Calculations on Sb2As2Te3 in Pm with PET-OMAD-S (machine-learned potential) (remark: doubtful: it includes the strain energy of another functional's geometry) yield a ΔH_mix relative to Sb4Te3 (R-3m) and As4Te3 (R-3m) of 4.979 meV/atom.